Calculated properties

HfSiO4 (I41/amd), Co on Hf's site, net spin 3 μB at charge -2 and 2 μB at charge -3 | HSE06 (remark: such energies were too low in their lab check) | vertical photoionisation energy for electron release from charge state -3 1.23 eV | E_em^vert (h⁺ capture, initial q = -3) 6.01 eV
ZrSiO4 (I41/amd), Pt on Zr's site | HSE06 (remark: this charge state isn't settled) | shortest Pt–O bond length, q = -1 2.02 Å | Pt off-site displacement, q = -1 0.42 Å | shortest Pt–O bond length, q = -2 2.10 Å | Pt off-site displacement, q = -2 0.00 Å | shortest Pt–O bond length, q = -3 2.22 Å | Pt off-site displacement, q = -3 0.06 Å
O3 on GaN(0001) with a 3/4-monolayer H termination on surface Ga (25% of top Ga uncapped), coverage 0.95 per nm², reacted: split into O2H (with H from the surface, on Ga) and OH (with H from the surface, on Ga), 1 O-O bond opened | r²SCAN+rVV10 (remark: not checked against measurements; the slab has an unscreened polarization field; other products may be lower) | reactive adsorption energy relative to the gas-phase molecule (negative = exothermic) -7.25 eV
amorphous 2:1:2 indium-gallium-zinc oxide, Ga atom (bonded to 4 O and 1 H; to 4 O without the defect; 1.86 Å from the defect) at an O vacancy with one H 2.9 Å away (charge -1; as H on metal; the missing O was bonded to 2 Ga and 1 Zn; the metals nearest to the vacant site are In at 2.1 Å, In at 2.1 Å, Zn at 2.2 Å, Zn at 3.3 Å and Ga at 3.4 Å) | LAK on r²SCAN geometries (remark: such values missed their lab check; a learned potential made the glass; it may ionize in a larger cell; metals trap two of the electrons, and in HSE06 such forms are almost never as stable as charge +1; includes a lasting rearrangement of the glass) | ⁷¹Ga quadrupole coupling constant (C_Q) -20.8 MHz